Relaxed structures from a DFT study of Cr on Mo's site beside an adatom of H in free-standing monolayer 2H-MoTe2

They can include metastable forms and reference structures, such as a clean host or a free molecule. Learned potentials proposed many of the starting structures, and made any amorphous part.

A slab (CrHMo35Te72, net moment 3 μB), relaxed in HSE06:
109
Lattice="21.0747 0 0 -10.5374 18.2512 0 0 0 20" pbc="T T F"
Te -1.758 5.163 8.083
Te -5.24 17.228 8.149
Te 3.519 2.025 8.155
Te 7.037 2.029 8.164
Te 10.546 2.03 8.173
Te 14.069 2.013 8.217
Te 1.749 5.095 8.161
Te 5.268 5.073 8.167
Te 8.788 5.071 8.166
Te 12.308 5.057 8.198
Te 15.825 5.059 8.194
Te -3.518 8.123 8.183
Te 0.007 8.134 8.168
Te 3.521 8.122 8.159
Te 7.031 8.113 8.171
Te 10.538 8.109 8.171
Te 14.05 8.106 8.17
Te 12.293 11.149 8.181
Te -5.264 11.151 8.16
Te -1.754 11.161 8.158
Te 1.755 11.157 8.166
Te 5.272 11.153 8.18
Te 8.774 11.163 8.195
Te -7.009 14.176 8.164
Te -3.505 14.192 8.167
Te 0.002 14.194 8.171
Te 3.504 14.178 8.205
Te 7.007 14.205 8.224
Te 10.534 14.199 8.185
Te -8.729 17.202 8.16
Te -1.749 17.234 8.159
Te 1.747 17.237 8.209
Te 5.201 17.191 8.192
Te -0.021 2.032 8.255
Te 17.612 1.97 8.345
Te 8.751 17.276 8.331
Mo 5.275 3.034 9.946
Mo 3.509 6.105 9.948
Mo -6.963 18.244 9.949
Mo -3.496 18.243 9.947
Mo 10.51 0.009 9.967
Mo 8.79 3.045 9.955
Mo 12.292 3.018 9.983
Mo 1.817 3.089 9.953
Mo 15.778 3.071 10.012
Mo -1.724 3.316 9.981
Mo -3.486 6.092 9.971
Mo -0.024 6.108 9.955
Mo 7.03 6.082 9.952
Mo 10.536 6.085 9.962
Mo 14.072 6.094 9.972
Mo -1.75 9.149 9.953
Mo 1.769 9.136 9.952
Mo 5.271 9.123 9.96
Mo 8.785 9.121 9.964
Mo 12.295 9.115 9.961
Mo 15.793 9.139 9.959
Mo 3.504 12.14 9.972
Mo -7.006 12.156 9.958
Mo -3.508 12.162 9.952
Mo -0.006 12.169 9.957
Mo 7.004 12.162 9.989
Mo 10.546 12.17 9.973
Mo 8.79 15.139 10.015
Mo -8.75 15.163 9.968
Mo -5.259 15.208 9.95
Mo -1.751 15.211 9.955
Mo 1.736 15.191 9.981
Mo 5.225 15.202 10.026
Cr -10.366 18.187 9.97
Mo 3.5 18.228 10.021
Mo 6.818 18.104 10.112
Te 0.004 2.043 11.682
Te 3.528 2.026 11.742
Te 7.028 2.027 11.733
Te 17.63 2.089 11.721
Te 1.756 5.097 11.741
Te 5.265 5.068 11.729
Te 8.779 5.07 11.745
Te 12.297 5.074 11.745
Te -3.513 8.139 11.738
Te 0.01 8.137 11.736
Te 3.515 8.113 11.746
Te 7.027 8.103 11.745
Te 12.307 11.143 11.746
Te -1.759 11.16 11.749
Te -3.509 14.191 11.736
Te -5.237 17.23 11.747
Te 8.905 17.231 11.73
Te 10.52 2.032 11.762
Te 14.039 2.037 11.795
Te 15.821 5.103 11.777
Te 10.539 8.107 11.752
Te 14.051 8.119 11.756
Te 1.739 11.14 11.752
Te 5.259 11.129 11.766
Te 8.786 11.143 11.754
Te -5.259 11.155 11.751
Te 3.459 14.129 11.779
Te -6.992 14.175 11.753
Te -0.024 14.182 11.758
Te 7.013 14.17 11.8
Te 10.575 14.171 11.785
Te -8.697 17.207 11.766
Te -1.772 17.231 11.752
Te 1.679 17.226 11.769
Te -1.74 5.19 11.853
Te 5.009 17.096 11.917
H 6.796 17.915 11.851

A slab (CrHMo35Te72, net moment 5 μB), relaxed in HSE06:
109
Lattice="21.0747 0 0 -10.5374 18.2512 0 0 0 20" pbc="T T F"
Te -0.008 2.215 7.432
Te -8.621 17.135 7.43
Te 3.547 2.047 7.485
Te 7.055 2.028 7.536
Te -1.78 5.142 7.508
Te 1.779 5.143 7.508
Te 5.284 5.095 7.536
Te 8.794 5.077 7.547
Te 3.52 8.143 7.538
Te -6.974 14.138 7.508
Te -5.193 17.22 7.508
Te -1.725 17.227 7.538
Te 10.551 2.027 7.561
Te 14.05 2.003 7.592
Te 17.563 1.983 7.638
Te 12.299 5.064 7.573
Te 15.802 5.053 7.585
Te -3.523 8.122 7.563
Te 0 8.137 7.554
Te 7.031 8.123 7.561
Te 10.535 8.119 7.574
Te 14.044 8.108 7.56
Te -5.265 11.139 7.563
Te -1.751 11.156 7.552
Te 1.757 11.165 7.564
Te 5.261 11.157 7.581
Te 8.76 11.166 7.592
Te 12.277 11.159 7.585
Te -3.491 14.182 7.554
Te 0.011 14.19 7.564
Te 3.521 14.2 7.62
Te 6.989 14.19 7.597
Te 10.5 14.219 7.639
Te 1.755 17.229 7.581
Te 5.247 17.209 7.597
Te 8.902 17.307 8.003
Cr 0.515 0.294 9.125
Mo 3.604 0.017 9.266
Mo 5.278 3.047 9.299
Mo 1.817 3.112 9.266
Mo 8.791 3.051 9.334
Mo -1.777 3.177 9.326
Mo -0.01 6.091 9.321
Mo 3.521 6.123 9.32
Mo 7.038 6.087 9.334
Mo -1.761 9.139 9.345
Mo 1.765 9.134 9.342
Mo -3.503 12.156 9.345
Mo -8.674 15.125 9.326
Mo -5.267 15.197 9.321
Mo -1.745 15.212 9.342
Mo -3.473 18.238 9.32
Mo 12.294 3.033 9.363
Mo 15.785 3.033 9.384
Mo -3.501 6.097 9.352
Mo 10.536 6.083 9.351
Mo 14.049 6.094 9.358
Mo 5.263 9.119 9.352
Mo 8.774 9.13 9.363
Mo 12.303 9.12 9.358
Mo 15.795 9.119 9.354
Mo 3.5 12.149 9.375
Mo -7.008 12.171 9.352
Mo -0.006 12.163 9.353
Mo 6.992 12.157 9.393
Mo 10.519 12.153 9.384
Mo 1.735 15.208 9.375
Mo 5.266 15.207 9.432
Mo -0.008 18.249 9.352
Mo 3.487 18.228 9.393
Mo 8.642 15.049 9.497
Mo 6.817 18.212 9.497
Te 0.008 2.068 11.036
Te -8.74 17.223 11.037
Te 3.519 2.031 11.067
Te 7.022 2.029 11.099
Te 10.522 2.031 11.137
Te 1.772 5.082 11.097
Te 5.269 5.066 11.099
Te 8.778 5.068 11.132
Te 12.29 5.072 11.141
Te 15.805 5.084 11.144
Te -3.513 8.123 11.138
Te 0.004 8.113 11.116
Te 3.508 8.109 11.137
Te 7.02 8.097 11.137
Te 10.537 8.107 11.14
Te -5.259 11.147 11.138
Te 1.737 11.14 11.149
Te 12.305 11.146 11.144
Te -1.759 11.152 11.144
Te -3.509 14.197 11.116
Te -0.021 14.185 11.149
Te -5.249 17.245 11.097
Te -1.76 17.234 11.137
Te 14.029 2.025 11.169
Te 17.589 2.091 11.163
Te -1.744 5.129 11.158
Te 14.049 8.111 11.154
Te 5.24 11.113 11.164
Te 8.769 11.137 11.169
Te -6.967 14.176 11.158
Te 3.469 14.17 11.17
Te 10.606 14.188 11.162
Te 1.707 17.232 11.164
Te 6.928 14.093 11.283
Te 5.132 17.204 11.283
Te 8.647 17.16 11.266
H 7.714 16.622 12.57

A slab (CrHMo35Te72, charge -1, net moment 2 μB), relaxed in r2SCAN+rVV10:
109
Lattice="21.2375 0 0 -10.6187 18.3922 0 0 0 20" pbc="T T F"
Te -0.017 2.118 7.532
Te 1.771 5.151 7.534
Te -8.709 17.303 7.455
Te -5.229 17.34 7.523
Te 3.545 2.034 7.559
Te 7.097 2.038 7.555
Te 10.626 2.041 7.58
Te 14.155 2.028 7.621
Te 17.672 2.014 7.64
Te -1.789 5.143 7.56
Te 5.31 5.119 7.561
Te 8.853 5.114 7.58
Te 12.392 5.108 7.593
Te 15.926 5.104 7.608
Te -3.548 8.183 7.587
Te -0.003 8.186 7.582
Te 3.543 8.191 7.575
Te 7.084 8.187 7.581
Te 10.618 8.184 7.592
Te 14.154 8.179 7.598
Te -5.307 11.234 7.585
Te -1.765 11.238 7.584
Te 1.773 11.246 7.581
Te 5.31 11.251 7.592
Te 8.848 11.262 7.622
Te 12.379 11.251 7.6
Te -7.062 14.28 7.592
Te -3.518 14.285 7.571
Te 0.011 14.295 7.581
Te 3.551 14.312 7.628
Te 7.078 14.33 7.633
Te 10.579 14.336 7.626
Te -1.744 17.356 7.57
Te 1.763 17.359 7.587
Te 5.289 17.362 7.616
Te 8.93 17.47 7.908
Cr 0.441 0.129 9.211
Mo 1.779 3.135 9.323
Mo 5.327 3.065 9.337
Mo -6.982 18.33 9.316
Mo 8.849 3.06 9.363
Mo 12.373 3.066 9.389
Mo 15.912 3.073 9.413
Mo 19.409 3.151 9.376
Mo 0.004 6.133 9.362
Mo 3.532 6.141 9.355
Mo 7.074 6.138 9.364
Mo 10.619 6.136 9.38
Mo 14.152 6.138 9.39
Mo -3.533 6.154 9.388
Mo -5.308 9.204 9.387
Mo -1.775 9.202 9.378
Mo 1.772 9.207 9.372
Mo 5.311 9.2 9.377
Mo 8.847 9.196 9.389
Mo 12.383 9.205 9.39
Mo -7.068 12.243 9.388
Mo 3.533 12.246 9.393
Mo -3.535 12.256 9.378
Mo 0.004 12.258 9.38
Mo 7.052 12.266 9.408
Mo 10.632 12.282 9.41
Mo -8.834 15.316 9.373
Mo -5.27 15.329 9.358
Mo -1.76 15.313 9.37
Mo 1.749 15.327 9.393
Mo 5.308 15.337 9.438
Mo -3.514 18.38 9.352
Mo -0.002 18.386 9.376
Mo 3.498 18.355 9.409
Mo 17.518 0.006 9.501
Mo 8.811 15.246 9.493
Te -0.001 2.014 11.076
Te 3.534 2.024 11.089
Te 7.073 2.039 11.145
Te 5.3 5.097 11.142
Te -8.786 17.384 11.127
Te 10.602 2.042 11.171
Te 14.133 2.039 11.187
Te 17.689 2.099 11.219
Te -1.76 5.142 11.191
Te 1.772 5.109 11.16
Te 8.839 5.105 11.157
Te 12.381 5.112 11.179
Te 15.926 5.13 11.185
Te -3.538 8.186 11.183
Te 0.004 8.172 11.158
Te 3.537 8.167 11.16
Te 7.073 8.166 11.171
Te 10.615 8.173 11.18
Te 14.157 8.181 11.18
Te -5.298 11.241 11.185
Te -1.767 11.238 11.174
Te 1.761 11.229 11.182
Te 5.293 11.218 11.191
Te 8.848 11.239 11.184
Te 12.399 11.239 11.192
Te -7.049 14.309 11.156
Te -3.528 14.3 11.166
Te -0.011 14.293 11.181
Te 3.511 14.288 11.189
Te 10.661 14.314 11.223
Te -5.266 17.363 11.162
Te -1.77 17.362 11.162
Te 1.724 17.359 11.197
Te 7.029 14.253 11.252
Te 5.188 17.351 11.278
Te 8.74 17.357 11.286
H 7.768 16.748 12.545

A slab (CrHMo35Te72, charge -1, net moment 4 μB), relaxed in r2SCAN+rVV10:
109
Lattice="21.2375 0 0 -10.6187 18.3922 0 0 0 20" pbc="T T F"
Te 0.002 2.187 7.43
Te -8.725 17.3 7.429
Te 7.111 2.046 7.526
Te 3.579 2.065 7.472
Te 5.327 5.135 7.526
Te 8.869 5.12 7.542
Te -1.786 5.163 7.512
Te 1.788 5.166 7.506
Te 0 8.195 7.545
Te 3.545 8.201 7.531
Te -1.766 11.241 7.545
Te -7.039 14.263 7.512
Te -3.521 14.293 7.545
Te -5.251 17.357 7.506
Te -1.744 17.361 7.531
Te 10.639 2.043 7.553
Te 14.174 2.019 7.593
Te 17.71 1.986 7.644
Te 12.404 5.105 7.57
Te 15.935 5.091 7.578
Te -3.545 8.181 7.559
Te 7.089 8.192 7.553
Te 10.623 8.19 7.57
Te 14.159 8.174 7.561
Te -5.305 11.23 7.559
Te 1.768 11.249 7.554
Te 5.301 11.244 7.571
Te 8.836 11.266 7.594
Te 12.378 11.254 7.578
Te 0.008 14.298 7.553
Te 3.543 14.307 7.608
Te 7.044 14.307 7.589
Te 10.575 14.344 7.644
Te 5.294 17.338 7.589
Te 1.77 17.361 7.571
Te 8.967 17.437 7.95
Cr 0.477 0.274 9.132
Mo 3.612 0.031 9.267
Mo 1.834 3.111 9.267
Mo 5.323 3.073 9.297
Mo 8.863 3.074 9.332
Mo -1.755 3.181 9.334
Mo -0.005 6.141 9.322
Mo 7.094 6.138 9.332
Mo 3.549 6.163 9.318
Mo -1.77 9.208 9.345
Mo 1.775 9.203 9.339
Mo 5.302 9.19 9.349
Mo -3.528 12.254 9.345
Mo -8.74 15.281 9.334
Mo -5.301 15.316 9.322
Mo -1.76 15.327 9.339
Mo -3.506 18.383 9.318
Mo -0.009 18.389 9.348
Mo 12.393 3.057 9.363
Mo 15.923 3.067 9.387
Mo -3.524 6.142 9.355
Mo 10.626 6.135 9.351
Mo 14.169 6.139 9.361
Mo -5.31 9.195 9.356
Mo 8.844 9.203 9.363
Mo 12.401 9.2 9.361
Mo 3.523 12.24 9.371
Mo -7.06 12.268 9.355
Mo -0.007 12.257 9.35
Mo 7.034 12.26 9.391
Mo 10.619 12.256 9.387
Mo 1.743 15.322 9.371
Mo 5.298 15.321 9.427
Mo 3.517 18.356 9.391
Mo 8.707 15.18 9.494
Mo 6.882 18.341 9.493
Te 0.025 2.046 11.051
Te 7.079 2.047 11.103
Te 10.609 2.045 11.141
Te 3.555 2.051 11.081
Te 1.786 5.109 11.098
Te 5.312 5.107 11.104
Te 8.851 5.11 11.133
Te 12.393 5.111 11.147
Te -3.533 8.184 11.146
Te 0.006 8.174 11.125
Te 3.534 8.168 11.138
Te 7.076 8.165 11.141
Te 10.623 8.177 11.147
Te -5.297 11.239 11.146
Te -1.771 11.238 11.148
Te -3.536 14.309 11.124
Te -8.834 17.392 11.052
Te -5.301 17.383 11.098
Te -1.778 17.368 11.138
Te 14.151 2.037 11.168
Te 17.737 2.088 11.165
Te 15.938 5.122 11.158
Te -1.749 5.155 11.163
Te 14.164 8.177 11.158
Te 1.749 11.225 11.153
Te 5.278 11.201 11.168
Te 8.84 11.237 11.167
Te 12.407 11.241 11.158
Te -7.027 14.3 11.163
Te -0.023 14.294 11.153
Te 3.492 14.277 11.172
Te 10.677 14.316 11.165
Te 1.721 17.362 11.167
Te 6.979 14.21 11.283
Te 5.178 17.331 11.283
Te 8.737 17.304 11.263
H 7.795 16.76 12.571

A slab (CrHMo35Te72, charge -1, net moment 2 μB), relaxed in r2SCAN+rVV10:
109
Lattice="21.2375 0 0 -10.6187 18.3922 0 0 0 20" pbc="T T F"
Te -7.048 14.282 8.146
Te 3.531 2.043 8.182
Te 7.078 2.04 8.175
Te 10.624 2.045 8.186
Te 14.168 2.029 8.225
Te -0.002 2.081 8.236
Te -1.77 5.143 8.172
Te 1.772 5.138 8.165
Te 5.305 5.114 8.174
Te 8.849 5.112 8.175
Te 12.393 5.103 8.193
Te 15.936 5.095 8.217
Te -3.541 8.176 8.18
Te 0 8.183 8.178
Te 3.541 8.185 8.167
Te 7.077 8.179 8.174
Te 10.616 8.181 8.183
Te 14.158 8.17 8.179
Te -5.303 11.23 8.173
Te -1.767 11.237 8.165
Te 1.765 11.238 8.167
Te 5.303 11.24 8.185
Te 12.388 11.249 8.187
Te 8.833 11.255 8.198
Te -3.532 14.297 8.175
Te 0.001 14.298 8.174
Te 3.532 14.296 8.205
Te 7.047 14.301 8.18
Te 10.609 14.321 8.22
Te -8.827 17.349 8.223
Te -5.288 17.355 8.155
Te -1.765 17.365 8.165
Te 1.76 17.364 8.192
Te 17.712 2.018 8.294
Te 5.297 17.352 8.259
Te 8.898 17.421 8.386
Cr 0.181 0.107 10.004
Mo 1.805 3.139 9.982
Mo 5.309 3.069 9.963
Mo 8.847 3.066 9.968
Mo 12.386 3.062 9.994
Mo 15.914 3.071 10.032
Mo -1.781 3.181 10.018
Mo 0.002 6.147 9.976
Mo 7.078 6.136 9.966
Mo 10.616 6.132 9.973
Mo 14.155 6.14 9.985
Mo -3.521 6.154 9.99
Mo 3.535 6.155 9.966
Mo -5.308 9.194 9.972
Mo -1.771 9.208 9.968
Mo 1.773 9.205 9.965
Mo 5.304 9.194 9.97
Mo 8.838 9.197 9.974
Mo 12.395 9.197 9.972
Mo -3.529 12.249 9.964
Mo 3.52 12.238 9.978
Mo -7.052 12.264 9.971
Mo -0.003 12.254 9.966
Mo 7.045 12.271 9.995
Mo 10.617 12.252 9.984
Mo -8.763 15.235 9.984
Mo 8.771 15.219 10.028
Mo -5.303 15.317 9.965
Mo -1.762 15.324 9.965
Mo 1.747 15.318 9.984
Mo 5.292 15.286 10.024
Mo -6.997 18.385 9.969
Mo -3.528 18.374 9.961
Mo -0.016 18.385 9.975
Mo 3.49 18.37 10.021
Mo 6.974 18.37 10.143
Te -8.781 17.348 11.749
Te 9.052 17.365 11.705
Te 3.549 2.043 11.758
Te 7.074 2.037 11.751
Te 10.6 2.042 11.769
Te 14.131 2.041 11.807
Te 0.031 2.098 11.771
Te 17.725 2.168 11.824
Te 1.783 5.149 11.782
Te 5.306 5.112 11.753
Te 8.842 5.11 11.761
Te 12.38 5.117 11.774
Te 15.925 5.145 11.788
Te -1.752 5.187 11.817
Te -3.537 8.198 11.774
Te 0.005 8.194 11.76
Te 3.538 8.182 11.765
Te 7.074 8.172 11.764
Te 10.616 8.181 11.762
Te 14.156 8.185 11.772
Te -5.297 11.235 11.764
Te -1.769 11.241 11.766
Te 1.753 11.228 11.771
Te 5.291 11.22 11.776
Te 8.84 11.237 11.77
Te 12.4 11.242 11.763
Te -7.029 14.278 11.801
Te -3.531 14.297 11.753
Te -0.019 14.289 11.769
Te 3.492 14.257 11.785
Te 10.645 14.288 11.779
Te -5.279 17.355 11.774
Te -1.781 17.361 11.766
Te 1.704 17.351 11.794
H 6.999 18.272 11.848
Te 7.043 14.266 11.854
Te 5.129 17.263 11.852

A slab (CrHMo35Te72, charge -1, net moment 2 μB), relaxed in r2SCAN+rVV10:
109
Lattice="21.2375 0 0 -10.6187 18.3922 0 0 0 20" pbc="T T F"
Te -1.768 5.139 7.546
Te 1.774 5.149 7.548
Te -7.043 14.278 7.512
Te 7.04 14.279 7.544
Te -5.272 17.357 7.519
Te 5.282 17.354 7.549
Te 7.083 2.028 7.588
Te 10.623 2.041 7.561
Te 14.164 2.037 7.566
Te 17.711 2.037 7.585
Te 0.006 2.086 7.606
Te 3.548 2.07 7.563
Te 5.309 5.115 7.575
Te 8.85 5.106 7.565
Te 12.393 5.107 7.568
Te 15.937 5.108 7.567
Te -3.536 8.181 7.562
Te 0.002 8.184 7.569
Te 3.541 8.185 7.559
Te 7.08 8.174 7.566
Te 10.622 8.176 7.565
Te 14.163 8.172 7.559
Te -5.294 11.228 7.555
Te -1.764 11.242 7.554
Te 1.766 11.241 7.561
Te 5.3 11.232 7.561
Te 8.844 11.238 7.571
Te 12.403 11.247 7.586
Te -3.54 14.306 7.591
Te 0.001 14.298 7.555
Te 3.529 14.298 7.567
Te 10.6 14.293 7.57
Te 8.805 17.341 7.597
Te -1.752 17.363 7.555
Te 1.764 17.363 7.563
Te -8.914 17.406 7.723
Mo 3.728 0.041 9.365
Cr 20.997 0.126 9.373
Mo -1.786 3.149 9.366
Mo 5.309 3.073 9.367
Mo 8.865 3.064 9.36
Mo 12.392 3.057 9.356
Mo 15.927 3.065 9.359
Mo 1.83 3.161 9.367
Mo -3.53 6.146 9.357
Mo -0.003 6.141 9.361
Mo 7.085 6.133 9.36
Mo 10.619 6.131 9.357
Mo 14.166 6.134 9.356
Mo 3.532 6.16 9.362
Mo -5.307 9.195 9.356
Mo -1.769 9.211 9.356
Mo 1.776 9.205 9.358
Mo 5.305 9.197 9.359
Mo 8.849 9.193 9.359
Mo 12.4 9.186 9.358
Mo -3.531 12.236 9.357
Mo -7.024 12.273 9.361
Mo -0.004 12.262 9.356
Mo 3.532 12.253 9.357
Mo 7.053 12.254 9.361
Mo 10.609 12.257 9.364
Mo 12.465 15.143 9.363
Mo 8.779 15.234 9.366
Mo -5.342 15.345 9.359
Mo -1.744 15.333 9.358
Mo 1.757 15.318 9.357
Mo 5.295 15.319 9.361
Mo -3.519 18.34 9.362
Mo 0 18.39 9.357
Mo 3.529 18.378 9.357
Mo 7.001 18.366 9.366
Te -8.924 17.412 10.793
Te 7.09 2.028 11.138
Te 14.161 2.037 11.149
Te 17.703 2.041 11.142
Te -0.003 2.106 11.136
Te 12.394 5.107 11.144
Te 15.935 5.111 11.147
Te 0.001 8.188 11.147
Te 12.406 11.241 11.136
Te -3.538 14.304 11.125
Te 3.525 14.296 11.149
Te 8.784 17.338 11.144
Te 10.626 2.041 11.154
Te 3.552 2.076 11.17
Te -1.773 5.149 11.176
Te 5.311 5.121 11.15
Te 8.853 5.107 11.153
Te 1.774 5.156 11.179
Te -3.536 8.183 11.15
Te 3.54 8.189 11.16
Te 7.08 8.175 11.151
Te 10.623 8.175 11.15
Te 14.164 8.171 11.154
Te -5.29 11.224 11.161
Te -1.763 11.241 11.159
Te 1.764 11.242 11.153
Te 5.297 11.231 11.157
Te 8.84 11.234 11.151
Te -7.035 14.272 11.208
Te 0.001 14.297 11.159
Te 7.035 14.275 11.181
Te 10.597 14.285 11.16
Te -5.263 17.353 11.203
Te -1.747 17.361 11.163
Te 1.763 17.363 11.151
Te 5.271 17.353 11.173
H -8.831 17.355 12.488

A slab (CrHMo35Te72, charge -1, net moment 6 μB), relaxed in r2SCAN+rVV10:
109
Lattice="21.2375 0 0 -10.6187 18.3922 0 0 0 20" pbc="T T F"
Te -0.006 2.199 7.437
Te -8.675 17.269 7.389
Te 7.114 2.046 7.517
Te 10.643 2.041 7.547
Te 3.572 2.067 7.467
Te 5.323 5.133 7.522
Te 8.869 5.116 7.535
Te -1.787 5.217 7.455
Te 1.783 5.184 7.492
Te 0.003 8.215 7.537
Te 3.545 8.206 7.524
Te 7.088 8.188 7.548
Te -5.307 11.233 7.549
Te -1.767 11.25 7.537
Te 1.767 11.256 7.548
Te -7.026 14.251 7.496
Te -3.515 14.295 7.535
Te 0.008 14.301 7.549
Te -5.23 17.356 7.493
Te -1.736 17.362 7.523
Te 14.185 2.011 7.591
Te 12.41 5.098 7.566
Te 15.944 5.089 7.568
Te -3.551 8.195 7.553
Te 10.622 8.183 7.562
Te 14.158 8.172 7.55
Te 5.3 11.241 7.572
Te 8.831 11.26 7.583
Te 12.369 11.252 7.571
Te 3.536 14.301 7.609
Te 7.027 14.297 7.59
Te 10.569 14.357 7.645
Te 5.272 17.314 7.571
Te 1.77 17.36 7.572
Te 17.74 1.956 7.678
Te 8.975 17.451 8.032
Cr 0.566 0.263 9.111
Mo 3.625 0.013 9.252
Mo 1.831 3.14 9.255
Mo 5.325 3.067 9.288
Mo 8.865 3.071 9.326
Mo -1.75 3.297 9.312
Mo 7.095 6.135 9.325
Mo 10.627 6.13 9.344
Mo -3.517 6.152 9.344
Mo -0.013 6.161 9.31
Mo 3.542 6.171 9.31
Mo -1.771 9.222 9.336
Mo 1.779 9.215 9.334
Mo 5.304 9.186 9.345
Mo 15.917 9.203 9.347
Mo -7.066 12.269 9.345
Mo -3.53 12.259 9.337
Mo -0.009 12.262 9.346
Mo -8.724 15.281 9.315
Mo -5.297 15.314 9.31
Mo -1.76 15.33 9.334
Mo -3.496 18.385 9.31
Mo -0.009 18.39 9.345
Mo 12.398 3.048 9.358
Mo 15.924 3.072 9.381
Mo 14.177 6.14 9.352
Mo 8.845 9.203 9.357
Mo 12.4 9.196 9.352
Mo 3.518 12.239 9.371
Mo 7.043 12.249 9.391
Mo 10.605 12.255 9.379
Mo 1.739 15.32 9.372
Mo 5.285 15.31 9.436
Mo 3.519 18.346 9.394
Mo 8.676 15.171 9.502
Mo 6.827 18.271 9.506
Te 0.004 2.039 10.997
Te -8.797 17.364 11.046
Te 7.079 2.047 11.097
Te 10.612 2.046 11.138
Te 3.543 2.051 11.06
Te 17.769 2.071 11.123
Te 1.776 5.122 11.09
Te 5.307 5.103 11.092
Te 8.852 5.106 11.127
Te 12.4 5.107 11.136
Te -3.539 8.194 11.133
Te 0.006 8.188 11.115
Te 3.532 8.169 11.133
Te 7.077 8.159 11.136
Te 10.624 8.171 11.139
Te -5.301 11.243 11.138
Te -1.776 11.244 11.143
Te 12.399 11.239 11.146
Te -3.535 14.311 11.118
Te 10.682 14.325 11.149
Te -5.288 17.383 11.088
Te -1.775 17.37 11.135
Te 14.162 2.036 11.164
Te 15.949 5.123 11.15
Te -1.747 5.197 11.188
Te 14.163 8.175 11.151
Te 1.744 11.227 11.152
Te 5.276 11.194 11.164
Te 8.842 11.228 11.169
Te -7.02 14.294 11.152
Te -0.029 14.295 11.152
Te 3.479 14.268 11.178
Te 1.714 17.362 11.167
Te 6.965 14.192 11.294
Te 5.142 17.308 11.317
Te 8.707 17.287 11.287
H 7.789 16.735 12.611

A slab (CrHMo35Te72, charge -1, net moment 4 μB), relaxed in r2SCAN+rVV10:
109
Lattice="21.2375 0 0 -10.6187 18.3922 0 0 0 20" pbc="T T F"
Te -7.006 14.265 8.094
Te 7 14.287 8.142
Te 3.535 2.045 8.18
Te 7.074 2.039 8.185
Te 10.619 2.048 8.191
Te 14.164 2.031 8.23
Te -0.005 2.111 8.198
Te -1.773 5.145 8.18
Te 1.773 5.135 8.18
Te 5.308 5.118 8.179
Te 8.847 5.116 8.18
Te 12.388 5.107 8.196
Te 15.93 5.098 8.217
Te -3.541 8.175 8.183
Te 0 8.184 8.18
Te 3.539 8.184 8.171
Te 7.077 8.184 8.176
Te 10.614 8.194 8.194
Te 14.153 8.174 8.181
Te -5.303 11.227 8.185
Te -1.767 11.234 8.168
Te 1.761 11.235 8.171
Te 5.301 11.238 8.2
Te 8.833 11.271 8.198
Te 12.387 11.264 8.187
Te -3.523 14.297 8.181
Te -0.003 14.295 8.178
Te 3.513 14.293 8.208
Te -5.289 17.349 8.162
Te -1.767 17.366 8.169
Te 1.748 17.366 8.195
Te 17.714 2.015 8.305
Te 10.604 14.384 8.29
Te 5.273 17.343 8.263
Te -8.859 17.36 8.28
Te 8.856 17.411 8.386
Mo 3.637 0.011 9.974
Cr 0.089 0.197 10.01
Mo 1.806 3.122 9.986
Mo 5.304 3.076 9.969
Mo 8.845 3.071 9.973
Mo 12.381 3.066 9.997
Mo 15.912 3.077 10.033
Mo -1.757 3.177 10.02
Mo 7.08 6.142 9.971
Mo 10.613 6.137 9.978
Mo 14.15 6.144 9.988
Mo -3.53 6.154 9.993
Mo -0.002 6.155 9.981
Mo 3.541 6.158 9.972
Mo -1.771 9.206 9.973
Mo 1.771 9.204 9.971
Mo 5.303 9.186 9.976
Mo 8.828 9.214 9.979
Mo 12.4 9.213 9.976
Mo 15.927 9.185 9.976
Mo -3.523 12.249 9.969
Mo 3.509 12.239 9.984
Mo 10.617 12.248 9.988
Mo -7.056 12.282 9.975
Mo -0.005 12.25 9.972
Mo 7.05 12.29 10.001
Mo -8.622 15.211 9.988
Mo 8.63 15.218 10.036
Mo -5.306 15.298 9.971
Mo -1.757 15.327 9.97
Mo 1.736 15.319 9.99
Mo 5.277 15.27 10.028
Mo -3.528 18.366 9.968
Mo -0.022 18.389 9.981
Mo 3.476 18.368 10.025
Mo 6.949 18.36 10.146
Te 10.642 14.351 11.72
Te -8.816 17.356 11.704
Te 9.014 17.354 11.717
Te 3.551 2.045 11.771
Te 7.07 2.037 11.753
Te 10.597 2.047 11.774
Te 14.13 2.044 11.808
Te 0.027 2.13 11.817
Te 17.728 2.165 11.817
Te 1.783 5.145 11.778
Te 5.309 5.116 11.761
Te 8.841 5.115 11.767
Te 12.376 5.122 11.778
Te 15.919 5.146 11.793
Te -1.757 5.188 11.816
Te -3.539 8.195 11.778
Te 0.003 8.194 11.768
Te 3.536 8.181 11.774
Te 7.075 8.177 11.773
Te 10.614 8.193 11.76
Te 14.152 8.188 11.778
Te -5.298 11.231 11.761
Te -1.77 11.237 11.773
Te 1.749 11.225 11.779
Te 5.289 11.218 11.773
Te 8.842 11.254 11.779
Te 12.399 11.257 11.771
Te -3.523 14.296 11.757
Te -0.023 14.285 11.777
Te 3.473 14.254 11.793
Te -5.281 17.348 11.779
Te -1.783 17.362 11.775
Te 1.692 17.353 11.801
Te -6.987 14.259 11.861
Te 6.992 14.251 11.906
Te 5.106 17.255 11.856
H 6.972 18.265 11.854
